Computed values

## Al(CH3)2* + CuI* → Al(CH3)2I* + Cu* reaction on η2-phase CuAl(001) (Al/Cu-terminated, b < c < a)
harmonic transition-state theory on rev-vdW-DF2 results
remark: this method missed its lab check on barriers
log10 of the forward rate constant in s⁻¹ at 200 °C, per site at unit coverages: 5.1
log10 of the forward rate constant in s⁻¹ at 300 °C, per site at unit coverages: 6.4
log10 of the forward rate constant in s⁻¹ at 400 °C, per site at unit coverages: 7.4
log10 of the reverse rate coefficient in s⁻¹ per surface site at 300 °C, for unit coverages of the reacting species: 9.0

## InAs (F-43m) with Sb replacing 1.56% of the As atoms (2.8×10²⁰ cm⁻³), neutral dopants in a periodic supercell, lattice constants fixed at the undoped r2SCAN+rVV10 values, without SOC
TASK on r2SCAN geometries results
remark: not checked against measurements
ratio of free-carrier concentration in the host bands to dopant concentration: 0.00

## clean (111)-oriented Cu2O surface, C atom (in C3H9Si; bonded to 3 H and Si, and to Cu of the surface) of reacted SiMe3Cl (split into C3H9Si (on Cu and O) and Cl (on Cu)), θ = 0.81 nm⁻²
r2SCAN ΔSCF on r2SCAN+rVV10 geometries results
remark: its lab check passed, but had no case like this; another termination may be more stable; the surface is metastable, as it has a lower form; includes a rearrangement of the slab; other products may be lower
C 1s core-level binding energy (CLBE, from the surface's pre-adsorption vacuum level, aligned to one measured peak): 289.70 eV

## anatase TiO2 (space group I41/amd), Y on Ti's site next to interstitial H, charge +1, spin 1/2, about Cs symmetry, nucleus: Y with 6 O at 2.14 to 2.34 Å, part of the defect, 2.34 Å from the atom with the most spin
HSE06 results
remark: a lower, rearranged state exists
spin-up minus spin-down electron count in the atom's Voronoi cell: -0.002 electrons
local s-channel spin population (PAW-sphere projection): -0.001 electrons
spin-up minus spin-down p occupation in the atom's PAW sphere: -0.002 electrons
d contribution to the site's PAW-sphere spin magnetisation: -0.003 electrons

## p(2×1)-O/Mo(110) (0.5 ML, threefold hollow), surface Mo atom (bonded to 2 O and 10 Mo, and to Cl of the adsorbate; 1.1 Å below the adsorbate-free surface's top heavy atom) beside intact adsorbed HfCp2Cl2, θ = 0.89 nm⁻²
PBEsol ΔSCF on r2SCAN+rVV10 geometries results
remark: its lab check passed, but had no case like this
Mo 3d5/2 BE (vs. EF, one-point calibration to experiment): 228.28 eV
molybdenum 3d5/2 core-electron binding energy shift (ΔCEBE) from the same level in the substrate: 0.38 eV

## orthorhombic MgZnO2 (space group Pmc21, No. 26), substitutional Na on the Zn site (NaZn), ordered alloy
DD-RSH-CAM results
remark: the host's gap may be too wide; this method missed its lab check
(+/0) donor level above the valence band: 1.56 eV
(+/0) donor level below the conduction band: 4.17 eV
(0/-) acceptor level above the valence band: 2.20 eV
(0/-) acceptor level below the conduction band: 3.53 eV

## monoclinic zirconium dioxide (space group P21/c, No. 14), substitutional Re on the Zr site (ReZr)
HSE06 results
remark: spin-orbit coupling matters here, and is left out; less sure for a partly filled d or f shell; the host's gap may be too narrow
(-/3-) transition level above the valence band: 4.86 eV
(-/3-) transition level below the conduction band: 0.42 eV

## solid B3S3Br3 (SMILES BrB1SB(Br)SB(Br)S1), molecular crystal in the P21/c structure, primitive cell of 4 formula units
rev-vdW-DF2 results
remark: this method missed its lab check on differences between like compounds
zero-point energy difference (gas − solid): -1.4 kJ mol⁻¹

## (Zn, Ti) co-doped layered hexagonal Al0.75Sc0.25N with 8.33% Zn and 8.33% Ti on the cation sites, layers held flat, stress-free, Al28Sc12Ti4Zn4N48 SQS supercell, one configuration
HSE06 on r2SCAN+rVV10 geometries results
remark: this method missed its lab check
computed E_gap (counting any defect levels): 2.09 eV

## the intermediate in the aqueous cleavage of the Ga-O bond of Ga(OH)2(H2O)-OZn(OH)(H2O)2 (a cluster model of an oxide of In, Ga, Zn or Sn, such as IGZO or ITO) by HCl, 3 further explicit waters, etchant at 1 mol/L, its parts already together, a path on which the metal first binds the new group; at this point: with the bond whole and a new group other than water on the metal
ωB97M-V/SMD//B3LYP-D4 results
WBI(Ga–O_leaving): 0.47
Wiberg bond index of the newly formed Ga–Cl bond: 0.45

## oxygen vacancy with incorporated chlorine near the interface between amorphous Al2O3 and the amorphous SiO2 beneath it, distance from interface 1 into the amorphous Al2O3: 1.2 Å
TASK results
remark: one site in one model; a metastable level in HSE06; includes a wider rearrangement of the stack; the same calculation in HSE06 missed its lab check
+1/0 CTL referenced to the VBM of amorphous Al2O3: 4.15 eV
0/-1 CTL referenced to the VBM of amorphous Al2O3: 3.97 eV

## the aqueous cleavage of the Si-N bond of Si(OH)3-NHSi(NH2)3 (a cluster model of silicon nitride) by acid hydrolysis with H3O⁺, 3 further explicit waters, etchant at 1 mol/L, associative path
ωB97M-V/SMD//B3LYP-D4 results
remark: this method missed its lab check; ωB97M-V's Si-N barriers are far below those from measured etch rates
electronic part (gas phase) of the Gibbs activation barrier at 25 °C: 46.6 kJ mol⁻¹
implicit-solvent correction to the activation free energy at 25 °C: 4.8 kJ mol⁻¹
ZPE correction to the activation free energy at 25 °C: -1.1 kJ mol⁻¹
thermal correction to ΔH‡ at 25 °C (ZPE not included): -1.9 kJ mol⁻¹
contribution of the entropy of activation to ΔG‡ at 25 °C (−TΔS‡): 4.2 kJ mol⁻¹

## gaseous FeF2(CO)3, name: tricarbonyldifluoroiron
binary-encounter-Bethe (BEB) theory on G0W0 levels//ωB97X-D3(BJ) results
remark: not checked against measurements
Maxwellian-averaged ionization rate coefficient at an electron temperature of 2 eV: 1.5e-16 m³/s
Maxwellian-averaged ionization rate coefficient at an electron temperature of 3 eV: 1.4e-15 m³/s
Maxwellian-averaged ionization rate coefficient at an electron temperature of 5 eV: 1.1e-14 m³/s
Maxwellian-averaged ionization rate coefficient at an electron temperature of 10 eV: 7.3e-14 m³/s

## regular O atom (as a self-trapping site) near the interface of amorphous Al2O3 on amorphous InGaZn4O7, 5.6 Å into the amorphous InGaZn4O7 from interface 1, at a site bonded to 1 In + 2 Zn, Fermi level at the VBM of amorphous InGaZn4O7
r2SCAN results
remark: one site in one model; not checked against measurements
E_f(q = 0) relative to the neutral as-built site: 0.00 eV

## the reaction SiH3Cl* → SiH3* + Cl* on Si-terminated tetragonal WSi2(112) precovered with 14.5 Si per nm², 1.24 nm² cell
harmonic transition-state theory on optB88-vdW//rev-vdW-DF2 results
remark: the same calculation in rev-vdW-DF2 missed its lab check on clean surfaces' barriers; the surface itself rearranges; the layer rearranges into a lower form than its reference; an adsorbed state may be short-lived; the search may have missed a lower arrangement of the layer
log10 k_fwd (s⁻¹) at 200 °C: 5.6
log10 k_fwd (s⁻¹) at 300 °C: 6.6
log10 k_fwd (s⁻¹) at 400 °C: 7.4

## alpha-aluminum oxide (space group R-3c, No. 167), substitutional Os on the Al site (OsAl), ground-state structure at each charge state q
HSE06 results
remark: the supercell may bias an open shell's anisotropy; not checked against measurements
Fermi level above EV at which the stable charge state changes between 0 and -1, for a hydrostatic volume change of -1.5%: 4.975 eV
Fermi level above EV at which the stable charge state changes between 0 and -1, for a hydrostatic volume change of +1.5%: 4.909 eV
ε(0/-1) − E_VBM at -2% biaxial (001) strain: 4.918 eV
ε(0/-1) − E_VBM at +2% biaxial (001) strain: 4.687 eV
defect level E(0/-1) − Ev in the most stable orientation, uniaxially stressed along [100] to -1% strain: 4.941 eV
defect level E(0/-1) − Ev in the most stable orientation, uniaxially stressed along [100] to +1% strain: 4.900 eV